Q: What does PBEsol on HSE06 geometries give for a Zr interstitial defect in diamond cubic Si (charge 0, spin 1, about C3v symmetry, nucleus: Si with 4 Si at 2.35 to 2.36 Å, 5.96 Å from the atom with the most spin, mean of 6 alike) (remark: the ground state is unsure; not fully relaxed; the isotropic part lacks core polarization)?
A: The isotropic HFCC of ²⁹Si is -7.32 MHz and the anisotropic HF interaction constant b for ²⁹Si (defined by A∥ = a + 2b) is -0.51 MHz.